With DFT-HSE06, we obtain for a neutral native Se interstitial (Seᵢ) in MgZn₅S₅Se (#160) (48-atom host supercell) a maximum host-atom displacement Δr_max of 1.439 angstrom.
With DFT-r2SCAN, we obtain for a neutral H interstitial defect (Hᵢ) in Y₂ScGaN₄ (#12) (32-atom host supercell) a maximum host-atom displacement Δr_max of 0.455 angstrom.
Calculations on a neutral native Sb interstitial (Sbᵢ) in ordered InP₀.₂₅Sb₀.₇₅ (#160) (32-atom host supercell) with DFT-r2SCAN yield a maximum host-atom displacement Δr_max of 2.472 angstrom.
Calculations on a neutral H interstitial defect (Hᵢ) in BaPbF₆ (#166) (24-atom host supercell) with DFT-HSE06 yield a maximum host-atom displacement Δr_max of 0.570 angstrom.
Calculations on a neutral vacant O site (Vac_O) (6-fold site) in orthorhombic La₂CoO₄ (28-atom host supercell) with DFT-r2SCAN yield a maximum host-atom displacement Δr_max of 0.222 angstrom.
With DFT-r2SCAN, we obtain for a neutral native Ca interstitial (Caᵢ) in CaScIn₆ (#123) (32-atom host supercell) a maximum host-atom displacement Δr_max of 3.129 angstrom.
Calculations on a neutral V interstitial in Mn2VPO7 (Cm) (33-atom cell) with DFT-HSE06 yield a maximum host-atom displacement Δr_max of 0.915 angstrom.
Calculations on a neutral B interstitial defect (Bᵢ) in ScZnGa₅ (#123) (28-atom host supercell) with DFT-r2SCAN yield a maximum host-atom displacement Δr_max of 1.054 angstrom.
Calculations on a neutral C interstitial in KBC4N4 (I41/a) (40-atom cell) with DFT-r2SCAN yield a maximum host-atom displacement Δr_max of 1.558 angstrom.
With DFT-r2SCAN, we obtain for a neutral vacant Ir site (Vac_Ir) (site 3 of 3) in Ti₆WIr₅ (#65) (36-atom host supercell) a maximum host-atom displacement Δr_max of 0.081 angstrom.
Calculations on a neutral He interstitial in Pt3Pd13 (Amm2) (32-atom cell) with DFT-r2SCAN yield a maximum host-atom displacement Δr_max of 0.169 angstrom.
With DFT-r2SCAN, we obtain for a neutral N interstitial defect (Nᵢ) in BaYCo₄P₄ (#123) (40-atom host supercell) a maximum host-atom displacement Δr_max of 0.164 angstrom.